Simulation summary

Calculations on Li(H2SeO3)(HSeO3) (space group Pc) with r2SCAN yield a 44 component of the elastic stiffness tensor in Voigt notation of 31.1 GPa, a 55 component of the elastic stiffness tensor in Voigt notation of 18.3 GPa, a 66 component of the elastic stiffness tensor in Voigt notation of 18.5 GPa, a 15 component of the elastic stiffness tensor in Voigt notation of 2.5 GPa, a 25 component of the elastic stiffness tensor in Voigt notation of 3.7 GPa and a 35 component of the elastic stiffness tensor in Voigt notation of -0.1 GPa.